Computed values

MnZn2CoSe4 (P-42m) (ε_[001] = +1.5%, uniaxial) was studied in HSE06, where its maximum site-projected spin moment equals 4.417 μ_B, its strain energy per atom equals 0.778 meV atom⁻¹ and its uniaxial stress (tension positive) equals 0.682 GPa. ScNbV4 (F-43m) was studied in PET-OMAD-S (machine-learned potential) (remark: doubtful: the cell is unstable against strain in DFT), where its GH equals 4.48 GPa, its aggregate Young's modulus Y (VRH) equals 13.29 GPa, its C11 equals 137.7 GPa, its C12 equals 130.8 GPa, its C44 equals 5.32 GPa and its VRH Poisson's ratio equals 0.483. CaMnSiCO6 (R3) was studied in PBEsol, where its electron effective mass equals 0.65 mₑ. Within HSEsol, Sc3InN4 (C2/m) is found to have a theoretical minimum direct band gap of 2.362 eV. NaLa2TaS2O4 (P1) was studied in PBEsol, where its volume equals 17.7 Å³/atom. Within PET-OMat-S (machine-learned potential), LiLaTe2 (P-3m1) is found to have a softest optical mode frequency at q = 0 (negative if unstable) of 78.42 1/cm. CuAu-I-type MnPd was studied in TM, where its electronic density of states near the Fermi level (within about 0.4 eV) equals 0.504 states/eV per atom and its maximum site-projected spin moment equals 3.891 μ_B. In experiments on MnPd (CuAuI type, P4/mmm), the ordered moment is 4.4 μB (for Mn, 298 K, neutron diffraction). Within r²SCAN, MgPb2SnS4 (C2/m) is found to have an electron effective mass of 0.27 mₑ. Cu4AlGaS6 (Cm) (+2.4% (001) biaxial strain) was studied in r2SCAN+D4, where its electronic density of states near the Fermi level (within about 0.4 eV) equals 0.524 states/eV per atom, its strain energy per atom equals 9.987 meV atom⁻¹ and its average in-plane stress (tensile positive) equals 3.686 GPa. Within AM05, Ba2AlVO6 (Fm-3m) is found to have an electron effective mass of 1.27 mₑ. RbGaGeBrCl5 (P1) was studied in MACE-MPA-0 (machine-learned potential), where its incompressibility equals 13 GPa. CdHgSe2 (Cm) was studied in revTPSS (remark: doubtful: it includes the strain energy of another functional's geometry), where its ΔH_mix relative to CdSe (P63mc) and HgSe (P63mc) equals 3.886 meV atom⁻¹.